DFT results

crystal; case; theory; remark; result
wurtzite AlN with Sc on 41.7% of the cation sites, with the dopants filling adjacent basal planes in turn; stress-free, Al28Sc20N48 cell, single domain; r²SCAN; -; "elastic constant C11 295 GPa; elastic constant C12 123 GPa; elastic constant C13 128 GPa; elastic constant C33 242 GPa; elastic constant C44 73 GPa"
polar orthorhombic (Pca21) HfO2 with N on 3.12% of the anion sites and compensating vacancies on 1.56% of the O sites; stress-free, Hf32O61N2 cell, single domain, axis 1 the long one and 3 along the polarization as counted from fluorite; LDA; not checked against measurements; "elastic constant C11 428 GPa; elastic constant C22 414 GPa; elastic constant C33 414 GPa; elastic constant C23 144 GPa; elastic constant C13 138 GPa; elastic constant C12 173 GPa"